DFT results

ordered SnSe₀.₅Te₀.₅, 2D sheet, ε_biax = -1.2% in plane
functional: HSE12
electron affinity: 3.37 eV

SnZnSe2, sheet, +3.6% biaxial strain in its plane
functional: PBEsol
remark: doubtful
electron affinity: 4.51 eV

ScSbSe₃, 2D sheet, ε_biax = +1.6% in plane
functional: LAK
remark: doubtful
electron affinity: 5.23 eV